ordered K₀.₅Li₀.₅NH₂ (Pnma); r²SCAN+rVV10; formation energy -0.5 eV per atom